B2GP-PLYP-D3(BJ)//ωB97X-D3(BJ) run on dissociation of an isolated CH₂FCHF₂ molecule into CH₂FCF₂ and H⁻ upon capture of a free electron, parent molecule: 1,1,2-trifluoroethane (remark: not checked against measurements) finished: thermochemical reaction threshold ΔE(0 K) = 3.70 eV
HSE06 on r2SCAN geometries run on amorphous mixed oxide of indium, gallium and zinc in the atomic proportions 2:2:1, In atom (bonded to 5 O at 2.07 to 2.27 Å), non-defective cell, melt-quench realization 6 (remark: such values missed their lab check, which had only other elements; a learned potential made the glass) finished: indium-115 quadrupolar coupling C_Q = -176 MHz
r2SCAN+rVV10 run on DMATMS adsorbed on the bare Pt(111) surface, intact molecule, surface coverage 0.94 nm^-2 finished: deformation energy of the surface = 0.18 eV, deformation energy of the adsorbate = 0.37 eV, interaction term of the adsorption energy, with adsorbate and surface in their deformed geometries = -2.09 eV, E_ads,nl (nonlocal dispersion part of the adsorption energy) = -0.77 eV
a collision-limit estimate on r2SCAN-D4//PBE0-D3(BJ) run on gas-phase reaction SbH2(tBu) → SbH2 + tBu (remark: not checked against measurements) finished: log10 of the upper limit to the high-pressure-limit rate constant (s⁻¹) at 200 °C = -0.3, log10 of the upper limit to the high-pressure-limit rate constant (s⁻¹) at 300 °C = 3.0, log10 of the upper limit to the high-pressure-limit rate constant (s⁻¹) at 400 °C = 5.3
r2SCAN with semicore states run on amorphous mixed oxide of indium, gallium and zinc in the atomic proportions 1:3:6, Zn atom (bonded to 4 O at 1.88 to 2.02 Å), non-defective cell, melt-quench realization 3 (remark: such values missed their lab check; a learned potential made the glass; the sign means little, as η is near 1) finished: ⁶⁷Zn quadrupole coupling constant (C_Q) = 21.3 MHz
r2SCAN ΔSCF on r2SCAN+rVV10 geometries run on (OH + H)/Si(100)-(2×1) (one pair per dimer, all OH on one side of the row), Cl atom (in AlCl; bonded to Al) of the adsorbed product of the step O-H* + O-AlCl2* → (O)2AlCl* + HCl (earlier: AlCl3 monomer binds at O-H and loses Cl as HCl), adsorbed at an areal density of 0.85/nm² (remark: its lab check passed, but had no case like this; the product may have lower forms) finished: Cl 2p3/2 binding energy (referenced to the vacuum level of the adsorbate-free surface, calibrated to one measured line) = 204.76 eV
r²SCAN run on F_i defect in amorphous In-Ga-Zn oxide, cation ratio In:Ga:Zn = 2:1:2, Q = -1, fluoride ion, CN = 2, r(In–F) = 2.13/2.32 Å (remark: a learned potential made the glass) finished: maximum harmonic wavenumber ν̃_max of the defect atoms, host held fixed = 404 cm-1, q_Bader of that F = -0.82 e
PBE0-D3(BJ)//ωB97X-D3(BJ) run on gas-phase dissociation Zr(MeCp) → Zr + MeCp (remark: not checked against measurements; a ground state's spin is unsure; an atom's spin-orbit lowering may be too small) finished: energy required to break the bond at T = 0 K = 4.35 eV
LDA run on monoclinic (P21/c) ZrO2 with Sc on 6.25% of the cation sites and compensating vacancies on 1.56% of the O sites, stress-free, one quasi-random Zr30Sc2O63 cell finished: average clamped static dielectric constant = 19.1, lowest principal clamped static permittivity ε^S = 16.0, ε2^S (static, ε1^S ≤ ε2^S ≤ ε3^S, principal values) = 19.8, maximum principal value of the clamped static dielectric tensor (constant strain) = 21.4
RPBE//rev-vdW-DF2 run on an adlayer of atomic Br on Sc/Si-terminated ScSi(010) (axes c < a < b), 1.16 nm² cell (remark: not checked against measurements; the surface itself rearranges; at best metastable in rev-vdW-DF2; the program warned about an electronic state) finished: mean energy of formation per adsorbate from Br₂(g) at 10.3 per nm² = -1.39 eV
r²SCAN run on interstitial Cl in amorphous In-Ga-Zn oxide (In:Ga:Zn = 5:1:3), charge -1, as a chloride ion, with Cl bonded to In at 2.38 Å, Zn at 2.50 Å, Ga at 2.67 Å (remark: a learned potential made the glass) finished: maximum harmonic wavenumber ν̃_max of the defect atoms, host held fixed = 356 cm-1, q_Bader of that Cl = -0.66 e
HSE06-D3(BJ)//r2SCAN+rVV10 run on OH-terminated amorphous SiO₂ (4.1 OH nm⁻²), reaction CH3O3S* + H2 → MeSO3H + H* at a full inhibitor layer of methanesulfonic acid (bound by MeSO3H + OH* → CH3SO3* + H2O; 3.4 per nm²), cell footprint 1.45 nm² (remark: r2SCAN+rVV10 missed its lab check on layers' densities and losses; one patch of a glass that a learned potential made; the slab has a lower form) finished: energy barrier with respect to the adsorbed state = 1.77 eV, transition-state energy relative to the separated reactants = 1.65 eV, final-state energy with products adsorbed, relative to reactants at infinite separation = 0.40 eV, ΔE_rxn (separated reactants → separated products) = 1.23 eV, byproduct desorption energy, E_des = 0.82 eV
r2SCAN+rVV10 run on NH₃ on wurtzite ZnO(0001) fluorinated with 5.6 nm⁻² bridging F, intact molecule, surface coverage 0.92 nm^-2 (remark: the slab has an unscreened polarization field; a bond of the surface opens) finished: total Bader charge summed over the adsorbate atoms, net of nuclear charge = 0.13 e, vacuum level shift ΔE_vac due to adsorption = -0.65 eV
ωB97M-V/SMD//B3LYP-D4 run on HF-mediated Si–Ge bond scission in the SiGe model cluster SiH₂(OH)-Ge(GeH₃)₃ in water, 3 additional explicit water molecules, 1 M etchant, associative mechanism (remark: this method missed its lab check; the change with temperature is unreliable; ωB97M-V's barriers for Ge and SiGe are far above those from measured etch rates) finished: largest free energy barrier at 80 °C measured from the reactants or any preceding minimum = 66.1 kJ/mol, log10 of the Eyring rate constant per bond (s⁻¹) at 80 °C and 1 M etchant = 3.1
r2SCAN on HSE06 geometries run on wurtzite GaN (P63mc), Mn on Ga's site, charge -1, spin 5/2, about C3v symmetry, nucleus: N with 4 Ga at 1.95 to 1.96 Å, 3.23 Å from the atom with the most spin (remark: in a test radical the isotropic part was over 25% off the all-electron value) finished: ¹⁴N Fermi contact hyperfine constant = 0.70 MHz, ¹⁴N anisotropic hyperfine constant b (A∥ = a + 2b) = 0.20 MHz
ωB97M-V//ωB97X-D3(BJ) run on gaseous PO2Cl, name: chlorodioxophosphorus finished: ΔE for cation relaxation from the neutral equilibrium structure = -0.34 eV, energy of the relaxed anion relative to the anion at the neutral geometry = -1.50 eV